PtO2(NO2)(NO3) [P21/c]; r²SCAN+rVV10; crystal density: 4.60 g/cm3; decomposition energy (negative if stable): 22 meV/atom; E$_{coh}$ per atom: 3.89 eV per atom
AlGe2N3 [Cc]; r2SCAN; computed E$_{g}$: 2.18 eV
Mg5Te4S [R3m]; r²SCAN+rVV10; net magnetization: 0.00 μB/atom
CsMgFeH7 [C2]; r2SCAN (remark: the crystal is unstable); decomposition energy per H$_{2}$ released: -0.44 eV per molecule